First-principles data

AgCl₅FTe in No. 107 | PBEsol (remark: doubtful: the cell and its end members may not have kept one structure) | E_mix (ref. AgTeF₆ and AgTeCl₆, both Fm3̄m): 7.285 meV/atom
AgTeCl3F3 in Fmm2 | PBEsol (remark: doubtful: the cell and its end members may not have kept one structure) | E_mix (ref. AgTeF₆ and AgTeCl₆, both Fm3̄m): 3.326 meV/atom